Calculated properties

Formula  Symmetry  Case  Functional  Computed band-gap energy [eV]
Ba2HgS5  No. 62  r2SCAN+rVV10 optimized structure  DD-r2SCANH with spin-orbit coupling  3.21
Cd4As2Br3  No. 205  r2SCAN+rVV10 optimized structure  HISS  2.20